SiO2 on 4H-SiC(11-20), O atom (bonded to 1 C at 1.20 Å; bonded to the added C; 1.8 Å into the amorphous SiO2 from the interface) at interstitial C (charge 0; 0.8 Å into the amorphous SiO2 from the interface) in a stack
functional: PBEsol ΔSCF on HSE06 geometries
remark: atoms' shifts narrowly missed their lab check; one small model of the interface; atoms move off their sites
core-level O 1s binding-energy shift (relative to the same atom without the defect): -0.91 eV
initial-state part of the O 1s shift (relative to the same atom without the defect): -0.72 eV
final-state (screening) part of the O 1s shift (relative to the same atom without the defect): -0.19 eV

free-standing (010) slab of monoclinic (P21/c) Hf0.5Zr0.5O2 with 6 cation layers, alternating Hf/Zr layers, coverage of 1 HF per 27 Å² surface cell on each side
functional: one-shot HSE06 on r²SCAN+rVV10 orbitals and geometries
remark: not checked against measurements; sensitive to the arrangement of H; the k-mesh can miss a band edge
ionisation energy (mean of both faces): 8.64 eV
electron affinity (mean of both faces): 2.97 eV
computed band gap (counting any surface states): 5.67 eV

amorphous phase of In-Ga-Zn-O with 2:1:1 cation stoichiometry, Ga atom (with a share of the trapped electrons; neighbours O at 1.85, 1.94 and 2.01 Å; nearest metal Ga at 2.64 Å; 1.59 Å from the defect) at an O vacancy (charge 0; the missing O was bonded to 1 In and 2 Ga; nearest metals Ga at 1.6 Å, Ga at 1.6 Å, In at 2.1 Å, Zn at 3.2 Å and In at 3.2 Å)
functional: HSE06 ΔSCF on r²SCAN geometries
remark: not checked against measurements; a learned potential made the glass
core-level Ga 2p binding-energy shift (relative to its element's mean in the defect-free film): -0.23 eV

single gas-phase pair of neutral Ti and Mn atoms, lowest potential curve found, separated-atom asymptote set to zero
functional: scalar-relativistic ωB97M-V
remark: not checked against measurements
interaction energy (1.8 Å apart): 0.757 eV

gaseous WHF5, name: pentafluorohydridotungsten
functional: PBE0-D3(BJ)//ωB97X-D3(BJ)
remark: not checked against measurements
vertical ionization energy: 12.75 eV
adiabatic ionization energy (the cation is rearranged): 8.96 eV
vertical electron affinity: 2.11 eV
adiabatic electron affinity: 2.92 eV
anion vertical detachment energy: 3.61 eV

added Ge atom in a-Al2O3, mean of per-cell minimum-energy sites
functional: DD-PBE0 on r²SCAN geometries
remark: not checked against measurements; a learned potential made the glass
transition level above valence band (+4/+2): 3.07 eV
transition level above valence band (+2/0): 4.87 eV

low-density amorphous InGaZnO4 (5.53 g/cm³), O atom (bonded to 2 In, 1 Ga and 1 Zn; 3.45 Å from the defect) at an O vacancy (charge +2; the missing O was bonded to 1 In, 2 Ga and 1 Zn; nearest metals Ga at 2.1 Å, Ga at 2.2 Å, In at 2.5 Å, Zn at 2.8 Å and Ga at 3.7 Å)
functional: DFT (r2SCAN)
remark: not checked against measurements; a learned potential made the glass; without the cell's charged background, about 0.2 eV higher per unit of positive charge; with the core hole its sign may differ
initial-state O 1s binding-energy shift (relative to its element's mean in the defect-free film): 0.57 eV
initial-state O 1s binding-energy shift (relative to the same atom without the defect): 0.10 eV

gas-phase ion-pair dissociation e⁻ + CoOBr → CoBr⁺ + O⁻ + e⁻
functional: B2GP-PLYP-D3(BJ)//ωB97X-D3(BJ)
remark: not checked against measurements
thermochemical threshold energy at 0 K: 11.55 eV

gas-phase reaction GeMeF3 → GeF3 + Me
functional: CCSD(T)//PBE0-D3(BJ)
bond dissociation enthalpy at 298 K: 370.2 kJ/mol

gas-phase dissociative ionization e⁻ + Ga(CH2SiMe3)Cl2 → GaCl2⁺ + CH2SiMe3 + 2 e⁻
functional: PBE0-D3(BJ)//ωB97X-D3(BJ)
remark: not checked against measurements
thermochemical threshold energy at 0 K: 11.38 eV

vacuum-separated ZrO2 (201) slab containing 8 cation planes and constructed from the antipolar orthorhombic structure (space group Pbca), pristine surface, indexed using lattice parameters 10.1, 5.3 and 5.1 Å
functional: r²SCAN+rVV10
remark: not checked against measurements
surface stress along the cell's 5.26 Å edge (positive if tensile): -0.91 N/m
surface stress perpendicular to the cell's 5.26 Å edge (positive if tensile): 6.96 N/m
magnitude of the shear surface stress along the cell's 5.26 Å edge: 0.00 N/m

gaseous BMe(AsH3), name: (arsine)(methyl)boron
functional: ωB97M-V//ωB97X-D3(BJ)
remark: a ground state's spin is unsure
root-mean-square radius of the orbital emptied by vertical ionization: 1.9 Å

GeCl4/a-HfO2 with 6.7 surface OH groups per nm², molecular adsorption, coverage 0.84 nm⁻²
functional: r²SCAN+rVV10
remark: one small patch, and a learned potential made the glass; at best metastable, as a reacted form is lower in r2SCAN+rVV10
deformation energy of the surface: 1.79 eV
deformation energy of the adsorbate: 2.53 eV
interaction energy of the deformed adsorbate and surface: -5.69 eV
nonlocal dispersion term of the adsorption energy: -0.51 eV
zero-point energy change on adsorption: 0.03 eV
highest harmonic wavenumber of the adsorbate: 370 cm-1

amorphous SiO2 with 4.1 OH per 100 Å² of surface, tetrakis(dimethylamido)hafnium adsorbed on a full inhibitor layer of butyl(dimethylamino)dimethylsilane (bound by SiMe2(nBu)(NMe2) + H* → SiC6H15* + C2H7N; 2.1 per nm²), lateral cell area: 1.45 nm²
functional: transition-state theory on r²SCAN+rVV10
remark: not checked against measurements; one patch of a glass that a learned potential made; the slab has a lower form; with estimated vibrations
Arrhenius activation energy of molecular desorption (250 °C): 0.72 eV
log10 of the prefactor of molecular desorption in s⁻¹ (250 °C): 19.1
log10 of the rate constant of molecular desorption in s⁻¹ (150 °C): 10.5
log10 of the rate constant of molecular desorption in s⁻¹ (250 °C): 12.2

substitutional Mg on Al sites at the (112)[1-10] symmetric tilt grain boundary of θ-phase CuAl2, solute coverage of one atom per 0.83 nm²
functional: DFT (PBEsol)
remark: not checked against measurements; the fracture surfaces are metastable
Rice-Wang change in the work of separation per solute atom (negative if embrittling) (solute at its most stable site on either fracture surface): -0.24 eV

Si28B6P4O75 model of BPSG with three B and two P for every 14 Si, reaction P-O + H2 → P-H + H-O of one molecule with one P-O bond, attack on P in one PO4 unit, breaking a representative 1.56 Å bond to the O that bridges 1 P and 1 Si at 143°
functional: rev-vdW-DF2 on r²SCAN+rVV10 geometries
remark: the same calculation in r2SCAN+rVV10 missed its lab check on reaction energies; the glass is a bond-switching model
reaction energy (from the free gas and the empty glass, negative if favourable): 0.53 eV

gas-phase reaction AsH2(NiPr2) → AsH2(NHiPr) + propene
functional: ωB97M-V//PBE0-D3(BJ)
remark: not checked against measurements
reaction enthalpy at 298 K: 61.7 kJ/mol
Gibbs energy of reaction at 298 K and 1 bar: 6 kJ/mol
Gibbs energy of reaction at 500 K and 1 bar: -33 kJ/mol
Gibbs energy of reaction at 700 K and 1 bar: -72 kJ/mol

conversion of HF and GeF3(SnH3) to GeF4 and SnH4 in an aqueous medium, 1 molar in pure water, molecules treated as undissociated, explicit solvent omitted
functional: LC-ωPBE-D3(BJ)/SMD//B3LYP-D4
remark: checked against only a few measurements; the continuum hydrates HF too weakly
Gibbs energy of reaction at 25 °C: 51.1 kJ/mol

wurtzite Al0.75Sc0.25N with B on 12.5% of the cation sites, stress-free, one quasi-random Al30Sc12B6N48 cell
functional: DFT (PBEsol)
remark: not checked against measurements
lattice constant a: 3.204 Å
lattice constant c: 4.843 Å

Ti5Si3 (space group P6_3/mcm), Zn substitutional on Ti, energetically preferred inequivalent site, rich-limit μ set by the bulk elements or by vacancies forming spontaneously, secondary compounds excluded
functional: PBEsol on r²SCAN geometries
remark: not checked against measurements
solution energy (Ti-rich, Zn from bulk Zn): 1.76 eV
solution energy (Si-rich, Zn from bulk Zn): 0.41 eV

amorphous Si2N2O with NH2, OH and NH surface densities of 1.7, 3.4 and 3.4 nm⁻², respectively, etch step (*NH)2(*O)SiF + HF(g) → (*NH)2SiF2 + *OH (HF breaking the Si-O back bond), starting coordination of the Si site: 1 F at 1.59 Å + 1 O at 1.64 Å + 2 N at 1.69, 1.71 Å, scissile bond 1.64 Å, A_cell = 1.18 nm²
functional: r²SCAN+rVV10
remark: not checked against measurements; one patch of a glass that a learned potential made; one site of one small amorphous model; the surface is metastable, as it has a lower form
adsorption energy before reaction (negative if bound): -0.48 eV
reaction energy (from the separated reactants to the product, at the best site found): -0.85 eV

bare W(110), tricarbonyl(cycloheptatriene)molybdenum adsorbed on a full inhibitor layer of acetic acid (bound by AcOH → C2H3O2* + ½ H2; 7.4 per nm²), 1.48 nm² cell
functional: transition-state theory on optB88-vdW//r²SCAN+rVV10
remark: not checked against measurements; with estimated vibrations
Arrhenius activation energy of molecular desorption (250 °C): 0.66 eV
log10 of the rate constant of molecular desorption in s⁻¹ (150 °C): 10.0
log10 of the rate constant of molecular desorption in s⁻¹ (250 °C): 11.6
log10 of the rate constant of molecular desorption in s⁻¹ (350 °C): 12.6

amorphous In-Ga-Zn oxide (In:Ga:Zn = 1:4:1), O atom (bonded to 3 Ga and 1 Zn at 1.84 to 2.29 Å), defect-free, quenched sample 2
functional: HSE06 on r²SCAN geometries
remark: such values missed their lab check; a learned potential made the glass; the sign means little, as η is near 1
quadrupole coupling C_Q of ¹⁷O: 2.95 MHz

amorphous In-Ga-Zn oxide (In:Ga:Zn = 1:2:1), O atom (bonded to 2 Ga and 1 Zn; 3.57 Å from the defect) at interstitial H (charge -1; as a hydroxyl; nearest metals Ga at 2.3 Å, In at 2.5 Å, Ga at 2.6 Å, In at 2.8 Å and Ga at 2.9 Å)
functional: DFT (r2SCAN)
remark: such values missed their lab check; a learned potential made the glass; it may ionize in a larger cell; metals trap two of the electrons, and in HSE06 such forms are almost never as stable as charge +1; includes a lasting rearrangement of the glass
quadrupole coupling C_Q of ¹⁷O: 5.31 MHz
field-gradient asymmetry η: 0.71

amorphous TiO2 with 4.1 OH per nm², tricarbonyl(trimethylenemethane)ruthenium adsorbed on a full inhibitor layer of pyridine (bound by pyridine + H* → C5H6N*; 1.4 per nm²), less one molecule per cell,, 1.46 nm² cell, gas at 10 Pa
functional: transition-state theory on HSE06-D3(BJ)//r²SCAN+rVV10
remark: not checked against measurements; one patch of a glass that a learned potential made; with estimated vibrations
log10 of the equilibrium fractional coverage by the intact molecule, ignoring reactions (250 °C): -7.0

a-GaZnO (Ga:Zn = 1:1), Zn atom (bonded to 4 O; 3.12 Å from the defect) at an O vacancy holding two H (charge 0; as two H on metals; the missing O was bonded to 2 Ga and 1 Zn; nearest metals Ga at 1.8 Å, Zn at 1.9 Å, Ga at 2.2 Å, Zn at 3.2 Å and Ga at 3.2 Å)
functional: HSE06 on r²SCAN geometries
remark: such values missed their lab check; a learned potential made the glass; the sign means little, as η is near 1
quadrupole coupling C_Q of ⁶⁷Zn: -23.1 MHz

bis(bis(trimethylsilyl)amido)germanium adsorbed on bare Cu(111), molecular adsorption, coverage 0.67 nm⁻²
functional: r²SCAN+rVV10
shortest bond from adsorbate Ge to surface Cu: 2.43 Å
largest change in Ge-N bond length on adsorption: 0.024 Å
largest change in Si-C bond length on adsorption: 0.016 Å
largest change in Si-N bond length on adsorption: 0.012 Å

bare monoclinic WO3(001) substrate, ordered monolayer of the phosphonic acid C11H25O3P (R-PO(OH)2 → RPO3H* + H*, R = undecyl, H* on a surface anion)
functional: optB88-vdW on rev-vdW-DF2 geometries
remark: not checked against measurements; a small difference, which magnifies errors; at one density or more, protons moved, so the layer isn't quite the equation's product
reaction energy per added molecule (on going from 1.84 to 3.69 per nm², negative if favourable): -3.3 eV

cation-deficient wurtzite Zn0.67Mg0.33O with 2.08% of cation sites vacant to compensate Ce on 2.08% of cation sites, no applied stress, one SQS realization with cell contents Zn30Mg16CeO48, uniformly poled (one domain)
functional: DFT (r2SCAN)
remark: the same calculation in r2SCAN+rVV10 missed its lab check
piezoelectric constant d33: 14.1 pm/V
piezoelectric constant d31: -6.2 pm/V
piezoelectric constant d15: -9.1 pm/V
piezoelectric constant d33,f of a clamped film (along c): 7.87 pm/V

gaseous TiF2, name: titanium difluoride
functional: ωB97M-V//ωB97X-D3(BJ)
Ti 4s share of the extra electron's orbital in the relaxed anion: 68 %
Ti 3d share of the extra electron's orbital in the relaxed anion: 28 %
root-mean-square radius of the extra electron's orbital in the relaxed anion: 2.2 Å

rock salt-type Al0.75Sc0.25N:Lu (2.08% of cations), relaxed lattice parameters and positions (zero stress), one Al35Sc12LuN48 SQS, no configurational averaging
functional: r²SCAN+rVV10
mean Bader charge of Al: 2.53 e
mean Bader charge of Sc: 1.89 e
mean Bader charge of Lu: 1.93 e
mean Bader charge of N: -2.36 e

polar orthorhombic (Pca21) HfO2 with Ti on 6.25% of the cation sites, (111) film at +3% biaxial strain, one quasi-random Hf30Ti2O64 cell
functional: r²SCAN+rVV10
remark: not checked against measurements
mean optical permittivity: 4.80